K2ZrTaO6 (Fm-3m), substitutional niobium on the zirconium site (Nb_Zr), 1 in 4 by r2SCAN+SOC -> density of states within about 0.4 eV of the Fermi level 0.412 states/eV per atom
γ-Ti3O5 (C2/c), W substituting for Ti (site 1 of 2), 16.7% W by r2SCAN -> lattice constant a 10.29 Å, lattice constant b 4.918 Å, lattice constant c 7.303 Å, mean distance from the doped site to its 6 nearest neighbours 2.070 Å, change in volume per atom 0.709 %
RuPd3SiGe3 (Pm) by optPBE-vdW -> density of states within about 0.4 eV of the Fermi level 0.344 states/eV per atom, energy of mixing from RuPd3Ge4 and RuPd3Si4 in the Pm structure 8.463 meV/atom
Al5GaP5As (P1) by PBEsol -> calculated band gap 1.35 eV
Ta3MoN4 (P2/m) by HSE06 -> density of states within about 0.2 eV of the Fermi level 0.294 states/eV per atom
Mn3WO6 (R-3) by PBEsol+DMFT (remark: not the ground state) -> largest lasting moment of a d shell in the paramagnet 4.836 μB, largest instantaneous moment of a d shell 4.853 μB
Ag6Sn5 (C2/c), neutral Ag interstitial, 44-atom cell by r2SCAN -> largest shift of a host atom 0.446 Å
Nb2WMo, (110) surface slab, about 9 Å thick, with Cr for the outermost Mo by PBEsol -> density of states within about 0.2 eV of the Fermi level 1.009 states/eV per atom, spin polarisation near the Fermi level -3.12 %, largest spin moment on one atom 0.716 μB
CdInAsS (R3m), (11-20) facet, 8.5 Å film by HISS -> calculated smallest direct gap 2.336 eV
NbWMo (C2/m), (110) facet, 7.8 Å film by PBEsol -> work function 4.08 eV
NiAs-type zirconium monotelluride by r2SCAN+SOC -> density of states within about 0.4 eV of the Fermi level 0.433 states/eV per atom
YSc4In3N8 (P2/m), neutral indium vacancy (V_In) (site 2 of 2), 32-atom cell by HSE06 -> calculated widest gap near the Fermi level 1.360 eV, calculated gap between filled and empty levels 0.000 eV, largest spin moment on one atom 0.467 μB
Sc3InGaN5 (Imm2), (010) facet, 4.5 Å film by r2SCAN -> ionization energy 4.16 eV
FeB-type TiSi (Pnma) by HSE12s+SOC -> calculated band gap 0.00 eV; vs measured: band gap 0 eV (metallic, no gap)
CdHgZnS3 (P21), (100) surface, 18.1 Å film by BEEF-vdW (remark: doubtful: it includes the strain energy of another functional's geometry) -> surface energy 0.32 J/m²
Ru4Co9Cu (P3m1) by LDA -> density of states within about 0.4 eV of the Fermi level 1.158 states/eV per atom, spin polarisation near the Fermi level -14.28 %, largest spin moment on one atom 1.663 μB
KGa (Pnma) by HSE06 -> calculated gap between filled and empty levels 0.000 eV
Sr2AgBi (Fm-3m) by PBEsol+D3(BJ) -> volume 29.4 Å³ per atom
Hf3Ti3Ge2Si (P-62m), (10-10) facet, 6.0 Å film by optB88-vdW (remark: doubtful: it includes the strain energy of another functional's geometry) -> surface energy 2.32 J/m²
ZrV2Ru3 (P4/mmm) by r2SCAN -> density of states within about 0.2 eV of the Fermi level 0.833 states/eV per atom
Ga6PSb4As (C2) by PBEsol -> longitudinal speed of sound in a polycrystal 4.406 km/s, transverse speed of sound in a polycrystal 2.554 km/s, elastic Debye temperature 285.1 K
Mg2Al2Se5 (P-3m1), In substituting for Al, 1 in 8 by rev-vdW-DF2 -> calculated widest gap near the Fermi level 0.938 eV, calculated gap between filled and empty levels 0.938 eV
In3Ga4AlSb8 (Cm), neutral gallium vacancy (V_Ga) (site 4 of 4), 48-atom cell, from the pure elements by PBEsol -> formation energy 2.15 eV
rubidium difluoroiodate (Pca21), neutral fluorine vacancy (V_F) (3-fold site), 24-atom cell, from the pure elements by SevenNet-0 (machine-learned potential) -> formation energy 2.96 eV